DFT results

When neutral interstitial Zr (Zr(i)) in Pt3 Se7 Te1 Zr1 (No. 156) (supercell size: 36 atoms) is calculated with rVV10, the DOS within ~0.4 eV of E_F is 0.426 states/eV per atom.
We ran PBEsol on neutral Ru on the Fe site (RuFe) in C1 Fe2 Ru1 Sc1 (No. 123) (supercell size: 30 atoms) (remark: doubtful) and found that its DOS within ~0.4 eV of E_F is 0.938 states/eV per atom, its DOS spin polarization near E_F is -23.03 %, its net spin magnetisation per cell is 4.28 Bohr magnetons and its maximum spin magnetic moment on a single atom is 1.135 Bohr magnetons.